Calculations on the recoil ejection of SiCl2 from the surface of α-quartz SiO₂(0001) originally carrying 9.7 geminal silanols per square nanometre, with Cl in place of OH at 6.3 per square nanometre (SiCl₂ given 27.9 eV along the outward surface normal as one unit, bound by 2 Si-O bonds, Si 3.86 Å beneath the top atom, 1.44 nm² cell, T = 0 K, one MD run, leaving fragment counted as the kicked atoms and any ligands that stayed on them, without those that detached) with r²SCAN molecular dynamics yield a force pulling the departing fragment back (at 7.34 fs) of 8.04 eV/Å, a force pulling the departing fragment back (at 14.81 fs) of 8.81 eV/Å, a force pulling the departing fragment back (at 22.57 fs) of 8.51 eV/Å, a force pulling the departing fragment back (at 32.3 fs) of 7.93 eV/Å, a force pulling the departing fragment back (at 44.27 fs) of 1.82 eV/Å and a force pulling the departing fragment back (at 54.77 fs) of 1.11 eV/Å.